Calculated properties

[r2SCAN+rVV10] ScTi2Co3 (space group P4/mmm, tetragonal): average volume per atom = 13.5 A^3/atom
[SevenNet-0 (machine-learned potential)] CaB2HfO6 (space group R-3c, rhombohedral), (0001) in-plane biaxial strain of -1.2%: average volume per atom = 11.4 A^3/atom
[HSE06] Li2PbGeTe2SSe (space group Cm, monoclinic): average volume per atom = 26.9 A^3/atom
[HSE06] YScGa2N4 (space group P4/mmm, tetragonal): formation energy = -0.79 eV per atom
[r2SCAN+D3(BJ)] CaSc2ZrO6 (space group R3, rhombohedral), under 7.5 GPa pressure (remark: without LO-TO splitting): highest Γ-point phonon frequency = 705 1/cm
[SevenNet-0 (machine-learned potential)] CsNCO (space group R3m, rhombohedral): second-order elastic constant C44 = 2.88 GPa, Poisson's ratio (Hill) = 0.403, longitudinal sound speed in the polycrystalline material = 2.718 km s⁻¹, transverse elastic wave velocity in the polycrystal = 1.095 km s⁻¹, θ_D from the mean sound velocity = 122.9 K
[PBEsol] MnIr (space group Pmma, orthorhombic) (remark: not the ground state; doubtful): near-Fermi-level density of states (DOS, window half-width ≈ 0.2 eV) = 0.843 states/eV per atom, average Fermi velocity = 3.927 10⁵ m/s
[HSE06] NiMoO3 (space group R-3, rhombohedral), (0001) in-plane biaxial strain of -2% (remark: doubtful: the run may have ended in a false, metastable or unconverged electronic or spin state): net spin moment = 0.20 μB/atom
[PBEsol+DMFT] Fe2InPb (space group Imm2, orthorhombic): largest screened d-shell local moment in the paramagnetic phase = 1.952 μ_B, largest instantaneous d-shell magnetic moment = 2.408 μ_B
[HISS+SOC] Ba2ZnIn3 (space group Cm), on the lattice of Ba2MgIn3: calculated band gap = 0.00 eV
[HSEsol] Nd2BiO2 (space group I4/mmm, tetragonal): net spin moment = 1.25 μB/atom
[TPSS] RbKAu2C4 (space group P-4m2, tetragonal): harmonic mean of the directional hole effective masses = 0.763 m₀, mixing energy relative to KAuC2 and RbAuC2 in the P42/mmc structure = -0.747 meV per atom
[WC] Ca3Zn2Ga (space group P4/mmm, tetragonal), (100) in-plane biaxial strain of -0.5%: average volume per atom = 23.4 A^3/atom
[r2SCAN] Zr5TaAl3C3 (space group Cm, monoclinic): formation energy = -0.74 eV per atom
[PBEsol] MgZn2SbAs (space group C2/m, monoclinic): formation energy = -0.19 eV per atom
[PBEsol] Na2PbS2 (space group P-3m1, trigonal): m_e* = 0.31 m₀
[r2SCAN] Au2HgSnTe4 (space group I-42m): mass per unit volume = 7.620 g/cm3, mean nearest-neighbour distance = 2.758 angstrom, cell parameter a = 6.470 angstrom, c = 12.74 angstrom, ⟨d_NN⟩ (Sn site, 4-fold coordination) = 2.826 angstrom
[r2SCAN] CsKP2O4 (space group C2, monoclinic): mass per unit volume = 3.258 g/cm3, mean nearest-neighbour distance = 1.942 angstrom, cell parameter a = 7.066 angstrom, c = 4.930 angstrom, conventional-cell β = 116.9 deg, ⟨d_NN⟩ (P site, 4-fold coordination) = 1.798 angstrom
[HSE06] Cs3Li3As2 (space group R-3m): cell parameter a = 6.530 angstrom, c = 22.26 angstrom, mass per unit volume = 3.450 g/cm3, mean nearest-neighbour distance = 2.964 angstrom
[r2SCAN] ordered Ta0.5Nb0.5 (space group Cmme, orthorhombic): formation energy = 0.00 eV per atom
[r2SCAN] NaO3At (space group R3c, rhombohedral): m_e* = 0.35 m₀
[r2SCAN] ordered SrSe0.25Te0.75 (space group Cmmm, orthorhombic), constrained to the Ca4SeTe3 lattice: mean nearest-neighbour distance = 3.106 angstrom, ⟨d_NN⟩ (Sr site, 6-fold coordination) = 3.142 angstrom
[HSE06] ordered Mo0.75W0.25S3 (space group P1, triclinic) (remark: doubtful: it relaxed to a cell whose proportions differ from the given one's by over 8%): calculated min. direct gap = 1.895 eV, harmonic mean of the directional hole effective masses = 1.978 m₀
[r2SCAN] SrLa2HfO6 (space group R-3, rhombohedral): frequency of the lowest Γ-point optical mode (negative values denote imaginary frequencies) = 108.8 1/cm, mean high-frequency relative permittivity = 4.096, n_avg (long-wavelength limit, mean over directions) = 2.024, birefringence n_∥ − n_⊥ relative to the optic axis = -0.050
[r2SCAN] LaInO3 (space group P63/mmc, hexagonal), -3% [11-20] uniaxial strain: calculated min. direct gap = 2.965 eV
[LDA] Ti2VMoN2 (space group Imm2, orthorhombic), -3% [001] uniaxial strain: calculated band gap = 0.00 eV
[PBEsol] CaV2PdO8 (space group P-3, trigonal) (remark: doubtful: two programs disagree under PBEsol): harmonic mean of the directional hole effective masses = 3.590 m₀
[WC] ordered Hf0.5Ti0.5Ni2 (space group F-43m, cubic): near-Fermi-level density of states (DOS, window half-width ≈ 0.4 eV) = 1.150 states/eV per atom
[SevenNet-l3i5 (machine-learned potential)] Sc3Se2Te2 (space group C2/m): bulk modulus B_0 = 35 GPa
[r2SCAN] Be3ZnSeTe3 (space group R3m, rhombohedral): average volume per atom = 22.7 A^3/atom
[HSE06] Rh3AsP (space group I212121): calculated band gap = 0.00 eV
[PET-OMat-S (machine-learned potential)] hcp Co (space group P63/mmc, hexagonal), -1% [1-100] uniaxial strain: frequency of the lowest Γ-point optical mode (negative values denote imaginary frequencies) = 153.4 1/cm